bare β-Si3N4(0001), Si atom (in C5H16NSi2; bonded to N and 2 C, and to N of the surface) of reacted SiMe3(NHSiMe3) (split into C5H16NSi2 (on N and Si) and CH3 (on Si)), coverage 0.67 per nm²; HSE06 ΔSCF on r2SCAN+rVV10 geometries (remark: not checked against measurements; the surface is metastable, as it has a lower form; other products may be lower); Si 2p3/2 binding energy shift referenced to Si bonded to N and 3 C in gaseous SiMe3(NHSiMe3) 1.18 eV
(101) surface of α-cristobalite SiO$_{2}$ with a single-silanol density of 4.9 nm⁻², Si atom (in C6H18ClGaSbSi2; bonded to 3 C and Sb; one of 2 alike) of the adsorbed product of the step O-GaCl2* + Sb(SiMe3)3 → O-GaCl(Sb(SiMe3)2)* + SiMe3Cl (earlier: GaCl3 monomer binds at O-H and loses Cl as HCl), coverage 0.61 × 10¹⁴ cm⁻²; r2SCAN ΔSCF on r2SCAN+rVV10 geometries (remark: not checked against measurements; the product may have lower forms; less sure, as electrons probably drifted into a level that the hole pulls down); core-level Si 2p3/2 binding-energy shift (relative to Si bonded to 3 C and Sb in gaseous Sb(SiMe3)3) 0.14 eV; final-state (screening) part of the Si 2p3/2 shift (relative to Si bonded to 3 C and Sb in gaseous Sb(SiMe3)3) -0.49 eV
aminated monoclinic HfO2(001), with 3.8 bridging NH2 and 3.8 bridging OH per nm², Si atom (bonded to 4 F, and to O of the surface) of intact adsorbed SiF4, coverage 0.95 per nm²; r2SCAN ΔSCF on r2SCAN+rVV10 geometries (remark: not checked against measurements; the surface is metastable, as it has a lower form); Si 2p3/2 CLS relative to Si coordinated to 4 F in an isolated SiF$_{4}$ molecule -3.76 eV; ΔBE_initial(Si 2p3/2) vs. Si bonded to 4 F in SiF$_{4}$(g) -1.72 eV; Si 2p3/2 core-level shift minus its initial-state part, relative to Si bonded to 4 F in gas-phase SiF$_{4}$ -2.04 eV
Si(100)-(2×1), with one OH and one H on each dimer, and every OH on the same side of the row, Si atom (in SiH2; bonded to 2 H, and to O and Si of the surface) of reacted SiH2 (turned into H3OSi (with OH from the slab, on Si)), coverage 0.85 per nm²; HSE06 ΔSCF on r2SCAN+rVV10 geometries (remark: not checked against measurements; the surface is metastable, as it has a lower form; other products may be lower); Si 2p3/2 CLS relative to Si coordinated to 2 H in an isolated SiH$_{2}$ molecule -3.23 eV
Ru(0001)-(2×2) with 0.25 ML of O in hcp sites, Si atom (bonded to 3 O and C) of intact adsorbed Si(nPr)(OMe)3, coverage 0.57 × 10¹⁴ cm⁻²; RPBE ΔSCF on r2SCAN+rVV10 geometries (remark: not checked against measurements); core-level Si 2p3/2 binding-energy shift (relative to Si bonded to 3 O and C in gaseous Si(nPr)(OMe)3, after adding the adsorbate-free surface's work function) 0.22 eV